Calculated properties

At the r2SCAN+rVV10 level, a Cl atom (in Cl4Nb; bonded to Nb) of reacted NbCl5 (split into Cl4Nb (on Hf and O) and Cl (on Hf)) on clean m-HfO2(-111) (at a coverage of 0.76/nm²) (remark: other products may be lower) shows a Cl-Nb bond distance of 2.28 Å and a height above the topmost non-hydrogen atom of the adsorbate-free surface of 3.4 Å.